Simulation summary

We ran PBEsol on B(i) in Ge (charge -1) (remark: rough, as its electronic state depends on the k-points; the host's gap nearly or wholly closes in this functional; sensitive to a small gap between the defect's levels) and found that its on-site force constant of B (softest direction) is 5.9 eV/Å², its on-site force constant of B (intermediate direction) is 8.3 eV/Å² and its on-site force constant of B (stiffest direction) is 17.4 eV/Å².